Compound, Space group, Case, Theory, E_form [eV/atom], experiment
Y4V3SiO16, C222, -, r²SCAN+U, -3.2, -
tetragonal Ba2Sc8Mg3Ir5, I4/mmm, -, r2SCAN, -0.6, -
Mn2CoSb, P4/nmm, -, r2SCAN, -0.1, -
Cs2AuGa7, R-3m, -, r²SCAN+rVV10, -0.1, -
orthorhombic CeGdO3F, Cmme, -, r2SCAN, -3.8, -
monoclinic Li4CdZnIn4Se4S6, C2, -, r²SCAN+rVV10, -1.0, -
Be13C5N2, Cm, -, r2SCAN, -0.5, -
Ba2Cu(AsO4)2, C2/m, -, r²SCAN+U, -2.1, -
Nd3Pt2, R-3, -, r2SCAN, -1.0, -
rhombohedral SnGeTe2, R3m, -, r²SCAN+rVV10, -0.1, -
rhombohedral ZnAl12, R-3, -, r2SCAN, 0.0, -
tetragonal Y3ZrPt12, P4/mmm, -, r2SCAN, -1.1, -
AcI3, P-31m, no spin, r²SCAN+rVV10, -1.7, -
orthorhombic germanium(II) sulfide, -, -, r2SCAN, -0.3, formation enthalpy = -69 kJ/mol (orthorhombic)
tetragonal Rh2FeGa, P4/mmm, -, r2SCAN, -0.5, -
tetragonal KRhTe, P4/nmm, -, r²SCAN+rVV10, -0.5, -
monoclinic Sb16HF47, Cm, NM calculation, optB86b-vdW, -2.3, -
hexagonal MgAu2Ga, P63/mmc, -, r2SCAN, -0.4, -
cubic UPdSn, F-43m, -, r2SCAN, -0.5, -
tetragonal Ca4MgPt3, I4/mcm, -, r2SCAN, -0.9, -
monoclinic Sr16CuHf7O32, P2/m, -, PBE0, -3.1, -
orthorhombic Nd2SeS2, Pnma, -, r²SCAN+rVV10, -2.4, -
rhombohedral BiSb3Te6, R-3m, -, r²SCAN+D4, -0.2, -
cubic Sr2AlVO6, Fm-3m, -, r2SCAN, -3.1, -